Computed values

Calculations on Fm-3m Pt(111)/Pnma Pd3B(010) with r2SCAN+rVV10 yield an ideal work of separation (W_sep) of 3.11 J/m2, a smallest cross-interface atomic separation of 2.62 angstrom and a ΔΦ (Pt relative to Pd3B) of 1.47 eV. Calculations on Pm-3m TaIr3(100)/Fddd TiSi2(111), fit 3 with r2SCAN+rVV10 yield an ideal work of separation (W_sep) of 5.03 J/m2, a smallest cross-interface atomic separation of 2.23 angstrom and a ΔΦ (TaIr3 relative to TiSi2) of 0.426 eV. Calculations on Fm-3m Al(100)/Pm-3m HoHg(100) with r2SCAN+rVV10 yield an ideal work of separation (W_sep) of 2.53 J/m2, a smallest cross-interface atomic separation of 2.91 angstrom and a ΔΦ (Al relative to HoHg) of 0.893 eV. Calculations on Fm-3m NbN(100)/Fm-3m Cu(111), fit 2 with r2SCAN+rVV10 yield an ideal work of separation (W_sep) of 2.05 J/m2, a smallest cross-interface atomic separation of 2.13 angstrom and a ΔΦ (NbN relative to Cu) of -1.94 eV. With r2SCAN+rVV10, we obtain for Fm-3m BaF2(110) on R-3m RbPrSe2(10-14), fit 2 an ideal work of separation (W_sep) of 0.639 J/m2, a smallest cross-interface atomic separation of 2.43 angstrom and a potential step due to the interface dipole of -1.67 eV. Calculations on P212121 BaSiO3(001)/P42/mnm SnO2(101) with r2SCAN+rVV10 yield an ideal work of separation (W_sep) of 1.58 J/m2, a smallest cross-interface atomic separation of 2.09 angstrom and a potential step due to the interface dipole of -2.83 eV. Calculations on Cmcm NbB(001)/C2/m BiSe2(10-1) with r2SCAN+rVV10 (remark: this method failed a lab check: work of separation) yield an ideal work of separation (W_sep) of 2.48 J/m2. With r2SCAN+rVV10, we obtain for Pnma MoO3(100)/Fm-3m RbI(110) an ideal work of separation (W_sep) of 0.230 J/m2, a smallest cross-interface atomic separation of 2.92 angstrom and a potential step due to the interface dipole of 0.922 eV.